Computed values

Formula, Space group, Theory, Bulk modulus K [GPa], lab value
MgZrN2, I41/amd, DFT (r2SCAN), 198, -
chalcopyrite AlCuS₂, -, DFT (r2SCAN), 88, bulk modulus = 99 GPa (chalcopyrite)
TiFeRuSi, F-43m, DFT (r2SCAN), 254, -
spinel Rh₂CuS₄, -, DFT (r2SCAN), 120, -
michenerite (PdBiTe), -, DFT (r2SCAN), 80, -
Sc₄LuN₅, R3̄m, DFT (r2SCAN), 207, -
ZrPrN₂, R3̄m, DFT (r2SCAN), 198, -
Sn₃CuOs₂Nb₃, P6̄2m, DFT (r2SCAN), 189, -